Compound & Symmetry & Case & Method & Bulk modulus [GPa] \\
\hline
InAl2As2Sb & P3m1 & - & PBEsol+D3(BJ) & 64 \\
Pb3Cl3I2Br & No. 146 & - & DFT-LDA & 22 \\
Hf2Zr4B3C & No. 5 & - & PET-OMAD-S (machine-learned potential) & 121 \\
YScSi & No. 129 & - & HSE06 hybrid DFT & 82 \\
KNaAg2Se2 & No. 164 & - & PET-MAD-S 1.6 (machine-learned potential) & 33 \\
BeMg3Te4 & Cm & - & PET-OMAD-S (machine-learned potential) & 39 \\
Mg2KInS4 & No. 121 & - & GGA-PBEsol & 34 \\
Li6SbAs & No. 129 & 2/2 superlattice & PET-OMAD-S (machine-learned potential) & 35 \\
W2Cu & No. 164 & - & SevenNet-0 (machine-learned potential) & 253 \\
LuBiO2I2 & No. 99 & - & rVV10 & 38 \\
Sc2ZnGa & No. 123 & - & SG4 & 85 \\
MgPd5Al4 & No. 123 & - & GGA-PBEsol & 145 \\
Zr3Mg & Pmmm & - & HSE06 hybrid DFT & 71 \\
Sc3GeSe2 & No. 71 & - & MACE-MPA-0 (machine-learned potential) & 67 \\
Ti2AlSb3 & No. 115 & - & MACE-MPA-0 (machine-learned potential) & 90 \\
KLiCdO2 & No. 156 & - & GGA-PBEsol & 64 \\